First-principles data

EtSH adsorbed on bare Pt(111), coverage 0.94 per nm², intact / r2SCAN+rVV10 / shortest adsorbate–surface S–Pt distance 2.27 Å / largest S-C bond length change upon adsorption 0.016 Å / largest S-H bond length change upon adsorption 0.011 Å / largest C-H bond length change upon adsorption 0.010 Å